First-principles data

DFT (PBEsol) run on L12 TaRh3, -3.6% uniaxial strain along [110], other dimensions held (remark: without LO-TO splitting) finished: top zone-centre optical mode = 275 1/cm
DFT (PBEsol) run on Ag2 Cu3 (No. 12) finished: density of electronic states g(E) within roughly 0.2 eV on either side of the Fermi level = 0.287 states/eV per atom, Hill shear modulus = 33.07 GPa, isotropic Young's modulus in the Voigt–Reuss–Hill (VRH) scheme = 92.13 GPa, polarization-averaged intraband plasma energy = 8.809 eV, ρ × λ (directional average) = 7.554 10⁻¹⁶ Ω m², Poisson's ratio (Voigt–Reuss–Hill average) = 0.393
PET-OMAD-S+D3(BJ) (machine-learned potential) run on ordered MgS0.5Se0.5 (No. 166), -0.5% biaxial strain in the (0001) plane finished: cell volume per atom = 17.9 Å³ per atom
DFT (PBEsol) run on AlSb (aluminum antimonide) (No. 216) finished: ω_max(Γ) of the simulation cell = 336.1 1/cm
HISS run on NiB (nickel monoboride) (No. 63), -4.5% uniaxial strain along [010] finished: calculated band-gap energy = 0.00 eV; vs measured: unstrained NiB (Cmcm): band gap 0 eV (metallic, no gap)
MACE-MPA-0 (machine-learned potential) run on Ba1 H1 I1 O1 (No. 186) (remark: without LO-TO splitting) finished: top zone-centre optical mode = 3606 1/cm
MACE-MPA-0+D3(BJ) (machine-learned potential) run on C2H2O4 (ethanedioic acid) (No. 14), at 1 GPa (remark: doubtful: it relaxed to a cell whose proportions differ from the given one's by over 8%) finished: lowest zone-centre optic mode frequency (negative when imaginary) = 33.97 1/cm
DFT (PBEsol) run on Be1 Mg4 Se5 (No. 82) finished: Debye temperature ΘD from the average sound velocity = 272.9 K